DFT results

Calculations on interstitially incorporated H close to where an amorphous HfO₂ film meets a single layer of WS₂ (distance to interface 1 = 6.0 Å, in a-HfO₂, CN(O) = 1 at q = +1, CN(Hf) = 2 at q = -1) with r2SCAN+rVV10 (remark: one site in one model; not converged with the cell's size; its depth differs with its charge; the same calculation in HSE06 missed its lab check) yield an effective correlation energy U for defect charge q = 0 of -2.97 eV.
With PBE0-D3(BJ) on r2SCAN+rVV10 geometries, we obtain for the reaction Al-O + HBr → Al-Br + H-O of one molecule with one Al-O bond in amorphous Al₂SiO₅ network (single typical site: bond length 1.81 Å, Al under attack with 4 O neighbors, departing O with 3 Al neighbors and angles to the bond of 110° and 115°) (remark: a learned potential made the glass; the attacked bond doesn't fully break) a calculated zone-centre energy gap of the cell at the reaction's saddle point of 6.41 eV.
With harmonic transition-state theory on RPBE//rev-vdW-DF2, we obtain for the reaction N(CH3)2* → CH3NCH2* + H* on Al-terminated Al3Ta(110) precovered with 17.2 Al per nm² (1.4 nm² cell) (remark: the surface itself rearranges; the barrier may be too high, as the path starts above the reactants' lowest state; the saddle has no imaginary mode on a rigid slab) a log10 of the reverse reaction rate per site in s⁻¹ at unit coverages and 300 °C of 8.4.
With transition-state theory on rev-vdW-DF2 with r2SCAN+rVV10's prefactor, we obtain for a H adatom on bare TiC(100) (remark: the same calculation in r2SCAN+rVV10 missed its lab check on barriers) a per-path rate constant for hopping in the lowest-barrier direction at 25 °C of 9.3e-05 s⁻¹, a per-path rate constant for hopping in the lowest-barrier direction at 100 °C of 0.17 s⁻¹, a per-path rate constant for hopping in the lowest-barrier direction at 250 °C of 800 s⁻¹ and a per-path rate constant for hopping in the lowest-barrier direction at 400 °C of 87000 s⁻¹.